{"compound": "hexagonal close-packed zirconium", "system": "neutral hydrogen interstitial (H(i)), pure-element reservoirs, 36-atom supercell", "method": "rSCAN", "remark": "doubtful: it includes the strain energy of another functional's geometry", "defect formation enthalpy ΔHf [eV]": -0.49}
{"compound": "ordered In0.25Al0.75Sb", "space_group": "#38", "system": "neutral aluminum-on-indium antisite (AlIn), pure-element reservoirs, 32-atom supercell", "method": "WC", "remark": "doubtful: it includes the strain energy of another functional's geometry", "defect formation enthalpy ΔHf [eV]": -0.25}
{"compound": "GST225 (Ge2Sb2Te5)", "space_group": "#8", "system": "neutral native germanium interstitial (Ge(i)), pure-element reservoirs, 36-atom supercell", "method": "PET-OMat-S (machine-learned potential)", "defect formation enthalpy ΔHf [eV]": -0.07}
{"compound": "ordered Sn0.5Ge0.5", "space_group": "#166", "system": "neutral germanium monovacancy (VGe), Sn-rich limit, 28-atom supercell", "method": "DFT (PBE)", "defect formation enthalpy ΔHf [eV]": 1.71}
{"compound": "Zr4WC5", "space_group": "#166", "system": "neutral zirconium monovacancy (VZr) (site 2 of 2), pure-element reservoirs, 30-atom supercell", "method": "WC", "remark": "doubtful: it includes the strain energy of another functional's geometry", "defect formation enthalpy ΔHf [eV]": 9.54}
{"compound": "NbWSe2Te2", "space_group": "#187", "system": "neutral niobium-on-tungsten antisite (NbW), pure-element reservoirs, 24-atom supercell", "method": "rVV10", "defect formation enthalpy ΔHf [eV]": -1.40}
{"compound": "RuIrBr6", "space_group": "P-31m", "system": "neutral Br interstitial, 24-atom cell, from the pure elements", "method": "SevenNet-l3i5 (machine-learned potential)", "remark": "doubtful: it includes the strain energy of another functional's geometry", "defect formation enthalpy ΔHf [eV]": 1.95}
{"compound": "zinc silicon nitride (ZnSiN2)", "space_group": "#160", "system": "neutral zinc-on-silicon antisite (ZnSi), biaxially strained by -1.2% in the (0001) plane (ordered-cell indices), supercell of 28 atoms, chemical potentials of the pure elements", "method": "DFT (PBE)", "remark": "doubtful: it includes the strain energy of another functional's geometry", "defect formation enthalpy ΔHf [eV]": 1.77}